formula  space group  theory  remark  result
Fr3NaPt2BiSb3  Pm, #6  r2SCAN+rVV10  -  energy of formation -0.49 eV/atom
La-Mo-Ga compound LaMoGa  Pmma, #51  r2SCAN meta-GGA  the magnetic order is undecided  largest atomic moment 0.10 μB; magnetisation 0.01 T; size of the spin polarisation at Fermi level 15 %